Calculated properties

1. Ag1 O3 Ta1 [No. 127], (100) surface plane, 11.0 Å thin film: PBEsol ionization potential 6.17 eV
2. Ga1 O5 Sr1 W1 [No. 15], tungsten-site vanadium, on 1 of 4 sublattice sites: r2SCAN substitutional energy -2.72 eV
3. Ir1 O8 S2 [No. 12], oxygen-site chlorine (Cl_O) (site 1 of 3), on 1 of 24 sublattice sites: LDA calculated maximum bandgap in the neighbourhood of the Fermi energy 1.808 eV, calculated HOMO-LUMO energy gap ΔEHL 0.000 eV
4. Ag1 Cu2 Mg3 [No. 123]: r2SCAN volume per atom 16.1 Å3/atom
5. As3 In6 P2 Sb1 [No. 1], phosphorus-site silicon (Si_P) (site 1 of 2), on 1 of 4 sublattice sites: r2SCAN unit cell dimension a 4.302 Å, unit cell dimension b 7.510 Å, c-axis lattice parameter 11.51 Å, avg. dopant–NN distance (4 neighbors) 2.574 Å, ΔV/V (per-atom volumes) 0.172 %
6. Ni2 Si2 Zr1 [No. 129], zirconium-site tungsten (W_Zr), on 1 of 8 sublattice sites: HSE06 (remark: doubtful: it includes the strain energy of another functional's geometry) substitutional energy 3.66 eV
7. O2 S1 Sr1 [No. 41]: MS1 (remark: doubtful) average electron effective mass 5.13 mₑ
8. Ga3NAsSb [Cm], (010) surface, 3.8 Å film: r2SCAN average nearest-neighbor distance 2.075 Å, film thickness measured between the outermost atomic centers 3.358 Å, shortest nearest-neighbor distance 1.854 Å
9. Nb3Co [Pm-3n], neutral Co vacancy, 32-atom cell, Nb-rich: PET-MAD-S 1.6 (machine-learned potential) energy of formation 2.62 eV
10. Cl1 F2 Ge1 K1 [No. 11], (010) surface plane, 11.7 Å thin film: HSE06 calculated E_gap 4.78 eV
11. In1 Te1 [No. 225], indium-site lutetium (Lu_In), on 1 of 16 sublattice sites: r2SCAN substitutional energy -2.25 eV
12. Bi2 Pb2 S5 [No. 164], two-dimensional (2D) nanosheet, thickness 1 layer: LAK E_vac − E_CBM 4.90 eV
13. Nb2 V1 W1 [No. 123]: BEEF-vdW (remark: not the ground state; doubtful) density of states within about 0.4 eV of the Fermi energy 1.254 states/eV per atom
14. C3 Mo1 N3 Nb5 [No. 156], neutral nitrogen vacancy (V_N) (site 3 of 3), 48-site supercell: r2SCAN density of states within about 0.4 eV of the Fermi energy 0.367 states/eV per atom
15. Cu3Au-type NbIr3, niobium-site zinc (Zn_Nb), on 1 of 8 sublattice sites: PET-OMAD-S (machine-learned potential) substitutional energy 1.91 eV
16. Ge1 Hf1 Mo1 [No. 62], (001) surface plane, 16.5 Å thin film: optB86b-vdW work function 4.49 eV